First-principles data

Task: estimate the DFT-r2SCAN result for V$_6$PtSb (Pm$\bar{3}$).
Answer: formation energy -0.32 eV per atom

Task: estimate the DFT-r2SCAN result for Fe$_2$Rh$_3$Pt$_3$ (Pmmm).
Answer: formation energy -0.24 eV per atom

Task: estimate the r²SCAN+rVV10 result for H$_2$SeBr$_6$ (C2/c).
Answer: formation energy -0.18 eV per atom

Task: estimate the DFT-r2SCAN result for Y2HfPt9 (P4/mmm).
Answer: formation energy -1.10 eV per atom

Q: What does DFT-r2SCAN give for SrRh$_2$Sn (P6$_3$/mmc)?
A: The formation energy is -0.49 eV per atom.

Q: What does r²SCAN+rVV10 give for RbTlSnCl6 (P-31c)?
A: The formation energy is -1.48 eV per atom.

Task: estimate the DFT-r2SCAN result for BiCr$_4$Se$_8$ (R$\bar{3}$m).
Answer: formation energy -0.66 eV per atom

Task: estimate the DFT-r2SCAN result for Mg$_2$Cu$_9$In (R$\bar{3}$m).
Answer: formation energy -0.03 eV per atom

Q: What does DFT-r2SCAN give for Ni$_5$Ir$_3$ (Cmmm)?
A: The formation energy is 0.05 eV per atom.

Q: What does DFT-r2SCAN give for Mg4In3Al (P4/mmm)?
A: The formation energy is -0.05 eV per atom.

Q: What does r²SCAN+U give for Cs3VF6 (R-3m)?
A: The formation energy is -3.15 eV per atom.

Q: What does DFT-r2SCAN give for Tl$_3$Cd$_2$F$_7$ (I4/mmm)?
A: The formation energy is -2.18 eV per atom.

Q: What does r²SCAN+rVV10 give for InSnSe (P$\bar{3}$m1)?
A: The formation energy is -0.36 eV per atom.

Q: What does DFT-r2SCAN give for La$_2$NiGe$_3$ (Pmm2)?
A: The formation energy is -0.84 eV per atom.

Q: What does r²SCAN+U+rVV10 give for VS$_2$F$_5$ (P1)?
A: The formation energy is -2.02 eV per atom.

Q: What does DFT-r2SCAN give for Gd4Ni13C4 (Cmmm)?
A: The formation energy is -0.30 eV per atom.

Q: What does DFT-r2SCAN give for Y$_2$Al$_3$Ge$_2$ (C2/m)?
A: The formation energy is -0.58 eV per atom.

Q: What does DFT-r2SCAN give for MgRh$_2$Zn$_2$ (P4/mbm)?
A: The formation energy is -0.42 eV per atom.

Task: estimate the DFT-r2SCAN result for Nb$_4$NiP (P4/mcc).
Answer: formation energy -0.50 eV per atom

Task: estimate the DFT-r2SCAN result for Th$_3$Ni$_5$ (P$\bar{6}$2m).
Answer: formation energy -0.41 eV per atom

Task: estimate the r²SCAN+rVV10 result for Rb$_2$Na$_3$InI$_6$ (C2/m).
Answer: formation energy -1.36 eV per atom

Task: estimate the DFT-r2SCAN result for MgZr$_3$O (Pm$\bar{3}$m).
Answer: formation energy -1.10 eV per atom

Task: estimate the DFT-r2SCAN result for Mg7Ga5Sn (Imm2).
Answer: formation energy -0.05 eV per atom

Q: What does r²SCAN+rVV10 give for Rb$_2$PbUS$_4$ (P2/m)?
A: The formation energy is -1.47 eV per atom.

Task: estimate the DFT-r2SCAN result for MnTiSe$_3$ (C2/m).
Answer: formation energy -1.05 eV per atom

Q: What does r²SCAN+rVV10 give for Cs$_2$Ag$_2$Se$_3$ (C2/c)?
A: The formation energy is -0.71 eV per atom.

Task: estimate the r²SCAN+U result for Ra$_2$MnZrO$_6$ (Fm$\bar{3}$m).
Answer: formation energy -2.97 eV per atom

Q: What does r²SCAN+rVV10 give for Sr$_5$Si$_2$P$_6$ (Pbam)?
A: The formation energy is -1.07 eV per atom.

Q: What does DFT-r2SCAN give for Ba2PbAmO6 (P-1)?
A: The formation energy is -2.51 eV per atom.

Q: What does DFT-r2SCAN give for Li$_5$AlSi$_2$O$_8$ (C2)?
A: The formation energy is -2.78 eV per atom.

Task: estimate the r²SCAN+U+rVV10 result for TlPbMnBr$_5$ (C2/c).
Answer: formation energy -1.04 eV per atom

Q: What does DFT-r2SCAN give for Sc$_4$AuSiN (Cmcm)?
A: The formation energy is -1.11 eV per atom.